DFT results

## ordered CsBeAs0.5P0.5 in Cm
DFT-HSE06 results
theoretical direct gap Eg^dir: 2.56 eV
bandgap calculated with spin–orbit coupling (SOC): 2.25 eV

## LuP5O14 in C2/c
DFT-HSE06 results
theoretical direct gap Eg^dir: 7.55 eV
bandgap calculated with spin–orbit coupling (SOC): 7.46 eV

## TlBiZnCl6 in P-31c
r2SCAN+rVV10 results
theoretical direct gap Eg^dir: 3.75 eV
bandgap calculated with spin–orbit coupling (SOC): 2.80 eV

## Rb2SiCl5F in I4mm
DFT-HSE06 results
theoretical direct gap Eg^dir: 5.00 eV
bandgap calculated with spin–orbit coupling (SOC): 4.99 eV

## CsLiTeBr6 in P312
DFT-HSE06 results
theoretical direct gap Eg^dir: 3.38 eV
bandgap calculated with spin–orbit coupling (SOC): 2.93 eV
theoretical lowest direct bandgap including spin-orbit interaction: 2.97 eV

## K2Np2O7 in Imma
DFT-HSE06 results
theoretical direct gap Eg^dir: 3.50 eV

## NaAgZn2Cl6 in C2/c
DFT-HSE06 results
theoretical direct gap Eg^dir: 4.26 eV
bandgap calculated with spin–orbit coupling (SOC): 4.14 eV

## Ba2PdF6 in Cmce
GW (G0W0 from r2SCAN) results
theoretical direct gap Eg^dir: 5.79 eV
renormalisation factor Z at the valence-band maximum: 0.78
Z(CBM): 0.78
bandgap calculated with spin–orbit coupling (SOC): 5.72 eV
theoretical lowest direct bandgap including spin-orbit interaction: 5.72 eV

## MgInGaF6 in P312
DFT-HSE06 results
theoretical direct gap Eg^dir: 5.06 eV
bandgap calculated with spin–orbit coupling (SOC): 4.83 eV

## HfCl2 in P21/m
DFT-HSE06 results
theoretical direct gap Eg^dir: 1.32 eV
bandgap calculated with spin–orbit coupling (SOC): 1.32 eV
theoretical lowest direct bandgap including spin-orbit interaction: 1.32 eV

## Na2SbO(OH)5 in P-1
DFT-HSE06 results
theoretical direct gap Eg^dir: 5.39 eV
bandgap calculated with spin–orbit coupling (SOC): 5.27 eV
theoretical lowest direct bandgap including spin-orbit interaction: 5.39 eV

## RbC3O3N7 in Pca21
DFT-HSE06 results
theoretical direct gap Eg^dir: 3.44 eV
bandgap calculated with spin–orbit coupling (SOC): 3.44 eV

## LaNiHf2N4 in Cmcm
DFT-HSE06 results
theoretical direct gap Eg^dir: 0.43 eV

## FrK2VO4 in I-42m
DFT-HSE06 results
theoretical direct gap Eg^dir: 5.25 eV
bandgap calculated with spin–orbit coupling (SOC): 5.18 eV

## MnSn3Br8 in R-3m
r2SCAN+U+rVV10 results
theoretical direct gap Eg^dir: 2.57 eV
bandgap calculated with spin–orbit coupling (SOC): 2.47 eV

## Si in C2/m
DFT-HSE06 results
theoretical direct gap Eg^dir: 1.20 eV
bandgap calculated with spin–orbit coupling (SOC): 1.16 eV
measured: Si (Fd-3m): smallest direct gap = 3.38 eV (298 K, approximate, transition at zone centre, electromodulation reflectance); Si (phase not stated): band gap = 1.12 eV (298 K, indirect, bulk)

## C7H4EuO5P in Pna21
DFT-HSE06 results
theoretical direct gap Eg^dir: 2.10 eV

## CsNaZnTe2 in C2/c
r2SCAN+rVV10 results
theoretical direct gap Eg^dir: 2.41 eV
bandgap calculated with spin–orbit coupling (SOC): 2.25 eV

## PrRuO3 in Pnma
DFT-HSE06 results
remark: 4f levels left out
theoretical direct gap Eg^dir: 1.70 eV

## Rb2MnFeH6 in P-3m1
DFT-HSE06 results
theoretical direct gap Eg^dir: 3.09 eV

## AgMg(SeO3)2 in C2/m
DFT-HSE06 results
theoretical direct gap Eg^dir: 2.18 eV

## Rb4HgF7 in C2/m
DFT-HSE06 results
theoretical direct gap Eg^dir: 1.76 eV
bandgap calculated with spin–orbit coupling (SOC): 1.76 eV

## BaIn2P2 in P21/c
r2SCAN+rVV10 results
theoretical direct gap Eg^dir: 1.55 eV

## SrHg2CdF8 in I-4m2
DFT-HSE06 results
theoretical direct gap Eg^dir: 4.02 eV
bandgap calculated with spin–orbit coupling (SOC): 3.87 eV
theoretical lowest direct bandgap including spin-orbit interaction: 3.87 eV

## C10H8O3 in P-1
DFT-HSE06 results
theoretical direct gap Eg^dir: 3.80 eV
bandgap calculated with spin–orbit coupling (SOC): 3.75 eV

## K3Na2InO4 in P21/c
DFT-r2SCAN results
theoretical direct gap Eg^dir: 2.62 eV

## Ba2CrUO6 in Fm-3m
r2SCAN+U results
theoretical direct gap Eg^dir: 2.49 eV
bandgap calculated with spin–orbit coupling (SOC): 2.23 eV

## BaNpO2(PO4)·H2O in P21/c
DFT-HSE06 results
theoretical direct gap Eg^dir: 4.13 eV

## Na2CdUBr8 in P2/m
DFT-HSE06 results
theoretical direct gap Eg^dir: 3.05 eV

## CaCuSF in P4/nmm
DFT-HSE06 results
theoretical direct gap Eg^dir: 2.90 eV
bandgap calculated with spin–orbit coupling (SOC): 2.88 eV

## FeAlF6 in R-3
GW (G0W0 from r2SCAN) results
theoretical direct gap Eg^dir: 6.95 eV
bandgap calculated with spin–orbit coupling (SOC): 6.95 eV
renormalisation factor Z at the valence-band maximum: 0.77
Z(CBM): 0.70

## Rb2NdBiS4 in P2/m
DFT-HSE06 results
remark: 4f levels left out
theoretical direct gap Eg^dir: 2.91 eV